TiNiCu2 (space group No. 129), (0 0 1) facet, 10.4-Å-thick slab by DFT-r2SCAN => density of states within about 0.2 eV of the Fermi level 0.674 states/eV per atom